First-principles data

Formula; Space group; System; Theory; Remark; Result
HfO2; Pca21; Al on Hf's site next to Si on Hf's site, charge -3, C1 symmetry, atom: the defect's Al, with 6 O as neighbours; r2SCAN; -; "on-site force constant along the stiffest axis (all other atoms fixed) 26.7 eV/Å²; on-site force constant along the intermediate principal axis (all other atoms fixed) 13.5 eV/Å²; on-site force constant along the softest direction (all other atoms fixed) 10.6 eV/Å²"
Bi-substituted SiGe (F-43m, Ge-site dopant fraction 6.25%, dopant concentration 1.5×10²¹ cm⁻³); -; ordered-alloy model without spin-orbit coupling, periodic arrangement of neutral dopant atoms, undoped bulk r2SCAN cell dimensions; HSE06 on r2SCAN geometries; "not checked against measurements; the Fermi level is uncertain; the sampled k-points may miss some valleys"; penetration of the Fermi level into the conduction band 0.384 eV
non-crystalline Ta₂O₅; -; one Ar atom, lowest-energy interstitial site of one cell, centre 2.82 Å from the nearest pristine host atom, shortest contact with the host Ar···O 2.92 Å; r2SCAN on r2SCAN+rVV10 geometries; "not checked against measurements; a learned potential made the glass"; gas insertion energy E_ins (w.r.t. the free gas, negative for binding) 0.24 eV
amorphous SiO₂ with a free OH density of 1.4 nm⁻²; -; etch step (*O)3SiF + HF(g) + HF(g) → (*O)2SiF2 + *OH + HF(g) (HF breaking the Si-O back bond, with a second HF as the proton's relay), 1.45 nm² slab cell, reaction at the Si with starting bonds of 1.58 Å to F and 1.62, 1.64 and 1.66 Å to O, of which the 1.66 Å one is cleaved; HSE06-D3(BJ)//r2SCAN+rVV10; "r2SCAN+rVV10 missed its lab check on barriers; one patch of a glass that a learned potential made; one site of one small amorphous model; the surface is metastable, as it has a lower form"; "E(TS) − E(separated reactants) -0.09 eV; reverse barrier from the adsorbed products 2.06 eV"